Computed values

crystal  case  functional  remark  segregation energy from a substitutional site in bulk IrAl (negative if bound) (most stable site) [eV]
copper atom replacing aluminum at the Σ3 [1-10](112) symmetric tilt grain boundary in IrAl of CsCl type  A = 0.88 nm² per solute  r2SCAN  not checked against measurements  -0.13